First-principles data

Calculations on CrB-type ScGa with r2SCAN (remark: the magnetic order is undecided) yield a largest atomic moment of 0.09 μB, a magnetisation of 0.05 T, a size of the spin polarisation at Fermi level of 23 % and a lead of parallel spins over the best other order of 1 meV per magnetic atom.

With r2SCAN, we obtain for Mg₂B (space group P-3m1, trigonal) a volume of 15.9 Å³ per atom.

With r2SCAN+rVV10, from the optical spectrum, we obtain for TlAg4Se3 (space group P4/mmm) a plasma energy of the free electrons of 1.96 eV.

With Boltzmann equation in r2SCAN, we obtain for Cu2InGaTe4 (space group I-4) a share of the lattice thermal conductivity that is tunnelling between modes at 300 K by the Boltzmann equation in r2SCAN of 1.12 %, a ratio of the best direction's lattice thermal conductivity to the worst's at 300 K by the Boltzmann equation in r2SCAN of 1.04, a lattice thermal conductivity in its worst direction at 300 K by the Boltzmann equation in r2SCAN of 7.68 W/(m K), a mean width of the phonons, as a share of their frequency, at 300 K by the Boltzmann equation in r2SCAN of 1.23 % and a mean lattice thermal conductivity at 300 K by the Boltzmann equation in r2SCAN of 7.87 W/(m K).

With r2SCAN+rVV10, we obtain for K₃NaMo₂O₈ (space group C2/c, monoclinic) a bulk modulus of 34 GPa.

With r2SCAN, we obtain for NaGaGe2O6 (space group C2/c) a formation energy of -1.95 eV per atom.

With r2SCAN, from the optical spectrum, we obtain for Pr₂Th₃ (space group R-3m, rhombohedral) a plasma energy of the free electrons of 4.61 eV.

With r2SCAN, we obtain for wolframite-type ScNbO₄ a lattice thermal conductivity along a at 300 K by the Boltzmann equation in r2SCAN of 8.79 W/(m K), a lattice thermal conductivity along b at 300 K by the Boltzmann equation in r2SCAN of 5.69 W/(m K), a lattice thermal conductivity along c at 300 K by the Boltzmann equation in r2SCAN of 10.44 W/(m K), a free path beyond which half of the heat is carried at 300 K by the Boltzmann equation in r2SCAN of 22.7 nm, a mean lattice thermal conductivity with one isotope of each element at 300 K by the Boltzmann equation in r2SCAN of 8.31 W/(m K) and a share of the heat-carrying phonons' scattering that is by four-phonon collisions at 300 K by the Boltzmann equation in r2SCAN of 3.8 %.

Calculations on RaNb₂O₃(PO₄)₂ (space group R-3c, rhombohedral) with HSE06 yield a calculated least direct gap of 4.12 eV, a density of 4.65 g/cm³ and an energy above competing phases of -9 meV/atom.

With Boltzmann equation in r2SCAN, with W's mass set to 96, we obtain for ZnWN2 (space group P63/mmc) (temperature: 300, grain: 50, mass of: W, mass: 96.0) a mean lattice thermal conductivity at 300 K by the Boltzmann equation in r2SCAN, with one element's mass changed of 15.39 W/(m K), a lattice thermal conductivity in its best direction at 300 K by the Boltzmann equation in r2SCAN, with one element's mass changed of 20.26 W/(m K), a lattice thermal conductivity in its worst direction at 300 K by the Boltzmann equation in r2SCAN, with one element's mass changed of 5.66 W/(m K), a ratio of the best direction's lattice thermal conductivity to the worst's at 300 K by the Boltzmann equation in r2SCAN, with one element's mass changed of 3.58, a mean lattice thermal conductivity with one isotope of each element at 300 K by the Boltzmann equation in r2SCAN, with one element's mass changed of 16.02 W/(m K) and a mean width of the phonons, as a share of their frequency, at 300 K by the Boltzmann equation in r2SCAN, with one element's mass changed of 1.32 %.

With r2SCAN, we obtain for CuV₂O₆ (space group P-1, triclinic) a formation energy of -2.12 eV per atom.

Calculations on Ag2GeO3 (space group P212121) with r2SCAN yield a lattice thermal conductivity in its best direction at 300 K by the Boltzmann equation in r2SCAN of 1.58 W/(m K).

Calculations on GdCuW₂O₈ (space group P-1, triclinic) with r2SCAN+U (remark: the magnetic order is undecided) yield a largest atomic moment of 6.87 μB, a magnetisation of 0.54 T and a lead of parallel spins over the best other order of 0.0 meV per magnetic atom.

Calculations on YIn(PO₄)₂ (space group I-4m2, tetragonal) with r2SCAN yield a formation energy of -2.75 eV per atom.

Calculations on Sc₄S₃ (space group R-3m, rhombohedral) with r2SCAN yield a phonon-limited resistivity at 300 K along the best direction of 82.46 μΩ cm.

Calculations on Hf₂Ni₂Si₃ (space group C2/m, monoclinic) with r2SCAN yield a formation energy of -0.64 eV per atom.

With r2SCAN, we obtain for Ni₄Al₃Ge (space group R-3m, rhombohedral) a net magnetic moment of 0.00 μB per atom.

Calculations on CuCd2InS4 (space group I-42m) with r2SCAN yield a lattice thermal conductivity in its best direction at 300 K by the Boltzmann equation in r2SCAN of 7.87 W/(m K).

Calculations on a (0001)-oriented surface of Th₃AsN₃ (space group R-3, rhombohedral) with r2SCAN yield a surface energy of 1.07 J/m².

Calculations on Li₃ScO₃ (space group R-3, rhombohedral) with r2SCAN yield a lattice thermal conductivity in its best direction at 300 K by the Boltzmann equation in r2SCAN of 8.41 W/(m K).

With strained cells' levels (r2SCAN, without spin-orbit coupling), we obtain for Al₂TeS₂ (space group I4₁md, tetragonal) a holes' deformation potential of 0.9 eV.

With r2SCAN+rVV10, we obtain for a (11-20)-oriented surface of NaHgF₃ (space group R3c, rhombohedral) a surface energy of 0.46 J/m².

With G₀W₀@r2SCAN (with r2SCAN's spin-orbit coupling added), we obtain for PX-phase PbTiO₃ a calculated least direct gap by G0W0 with spin-orbit coupling of 4.16 eV and a calculated excess of the least direct gap over the band gap by G0W0 with spin-orbit coupling of 0.00 eV.

With r2SCAN+rVV10, we obtain for KCuZnTe₂ (space group I-4m2, tetragonal) a calculated band gap of 1.34 eV.

Calculations on NdCrB₄ (space group Pbam, orthorhombic) (no spin) with r2SCAN yield a density of 6.38 g/cm³.

Calculations on PbSe (space group Cmcm, orthorhombic) with HSE06 with spin-orbit coupling yield an inversion energy by HSE06 (negative if inverted) of 1.84 eV and a band gap by HSE06 with spin-orbit coupling of 0.77 eV.

With r2SCAN+D4, we obtain for TiTe₃ (space group P2₁/m, monoclinic) a net magnetic moment of 0.00 μB per atom.

With r2SCAN, we obtain for CuMg₂InSe₄ (space group I-42m, tetragonal) a density of 4.43 g/cm³, an energy above competing phases of 20 meV/atom and a cohesive energy of 3.47 eV/atom.

Calculations on a (20-21)-oriented surface of YCo₃Ni₂ (space group P6/mmm, hexagonal) with r2SCAN yield a surface energy of 2.06 J/m².

With MPB, on r2SCAN with the gap of HSE06, we obtain for CdZnTe₂ (space group I-42d, tetragonal) a least pitch of two waveguides at 1550 nm of 1397 nm.

Calculations on La3BiO6 (space group Cmcm) (temperature: 300) with Boltzmann equation in r2SCAN yield a mean lattice thermal conductivity in r2SCAN at 300 K of 4.04 W/(m K), a lattice thermal conductivity in its worst direction at 300 K by the Boltzmann equation in r2SCAN of 2.41 W/(m K), a ratio of the best direction's lattice thermal conductivity to the worst's at 300 K by the Boltzmann equation in r2SCAN of 2.38, a mean width of the phonons, as a share of their frequency, at 300 K by the Boltzmann equation in r2SCAN of 3.19 % and a share of the lattice thermal conductivity that is tunnelling between modes at 300 K by the Boltzmann equation in r2SCAN of 8.86 %.

Calculations on Cu₃AsSe₃S (space group Cm, monoclinic) with r2SCAN yield a net magnetic moment of 0.00 μB per atom.